hydrogen-covered Si(001)-(2×1) surface, apart from the reaction site, with one phosphorus atom in the nearest equivalent top-layer site that has no bond to the reaction site, reaction Cl* + H* → HCl(g) (recombinative desorption) at the two atoms of one dimer (Si-Cl and Si-H), no H on P, 2.36 nm² cell
functional: r2SCAN+rVV10
remark: this method missed its lab check on barriers; a bare dimer is flat rather than buckled in some state; a lower path may exist; no saddle was found
reaction barrier: 3.04 eV
overall reaction barrier, maximum energy rise from any state to a subsequent state, including product desorption: 3.04 eV

Y-doped layered hexagonal Al$_{0.67}$Sc$_{0.33}$N (8.33% of cation sites, layers held flat), stress-free, one quasi-random Al28Sc16Y4N48 cell
functional: r2SCAN meta-GGA
remark: not checked against measurements
ΔE vs. wurtzite (B4): 98.8 meV per formula unit

tetragonal tin(II) oxide, As$_{Sn}$
functional: DD-RSH-CAM + a hydrogenic model with r2SCAN's band mass
remark: an unsure finite-size correction; the host's gap may be too wide; this method missed its lab check
(+1/0) level relative to the valence band maximum: 0.49 eV
(+1/0) level's depth below the conduction band minimum: 0.01 eV

wurtzite GaN (P63mc), interstitial Ti, charge +1, spin 3/2, about C3v symmetry, nucleus: N with 4 Ga at 1.96 to 2.03 Å and 1 Ti at 2.38 Å, 2.38 Å from the atom with the most spin, mean of 3 alike
functional: HSE06 hybrid DFT
remark: the ground state is unsure
smallest-magnitude principal value of the ¹⁴N hyperfine tensor: 1.59 MHz
nitrogen-14 hyperfine interaction tensor eigenvalue with the middle absolute value: 1.88 MHz
A(¹⁴N) principal value (largest in magnitude): 3.14 MHz
core-polarization contribution to the ¹⁴N isotropic hyperfine coupling constant: -0.29 MHz